DFT results

crystal & symmetry & functional & result \\
\hline
MnNi5Al4 & P4/mmm & r2SCAN & elastic constant (C11) 213 GPa; elastic constant (C12) 147 GPa; elastic constant (C13) 155 GPa; elastic constant (C33) 201 GPa; elastic constant (C44) 133 GPa; elastic constant (C66) 131 GPa \\
Mg4ScNb3N8 & R-3m & r2SCAN & absorption of a small sphere in water (400 to 700 nm) 4.3 μm²/μm³; absorption of a small sphere in water (700 to 1350 nm) 18 μm²/μm³ \\